First-principles data

- Ir<sub>6</sub>Al<sub>2</sub>B (1 1 1) [Fm-3m], 13.6 Å thick film: PBEsol vacuum work function 5.5 eV
- tetragonal Rh<sub>2</sub>CoSb (1 0 0), 5.9 Å thick film: HSE06 vacuum work function 4.5 eV
- TaW<sub>4</sub>Mo<sub>4</sub> (1 0 0) [I4/mmm], 18.9 Å thick film: HSE12s vacuum work function 4.1 eV
- Hf<sub>4</sub>NO (0 0 1) [P2<sub>1</sub>/c], 14.0 Å thick film: HISS vacuum work function 3.9 eV
- Au<sub>6</sub>AgIn<sub>2</sub> (1 0 0) [P4<sub>2</sub>/mnm], 4.4 Å thick film: HSE06 (remark: doubtful) vacuum work function 4.4 eV
- V2Al3 [P4/m], (110) surface, 8.5 Å film: HISS vacuum work function 4.0 eV
- MgLaNi2Ga2 [P-3m1], (11-20) surface, 8.4 Å film: HSE06 vacuum work function 3.8 eV
- ordered NbW<sub>0.5</sub>Mo<sub>0.5</sub> (1 1 0) [Fm-3m], 4.5 Å thick film: r2SCAN vacuum work function 4.5 eV
- PdAu<sub>2</sub>Al<sub>6</sub> (1 0 0) [Immm], 4.2 Å thick film: SG4 vacuum work function 4.5 eV
- HfNb<sub>2</sub>C<sub>3</sub> (10-10) [P-3m1], 8.3 Å thick film: MS-PBEl vacuum work function 4.1 eV
- A15 W (1 1 0), 11.6 Å thick film: PBEsol vacuum work function 4.8 eV; vs measured: W (phase not stated): work function 5.25 eV (single crystal, (110) face, 298 K, cleaned by flashing to 2100 K, field emission electron beam)
- CoCuAl2 [Fm-3m], (110) surface, 6.1 Å film: r2SCAN vacuum work function 4.7 eV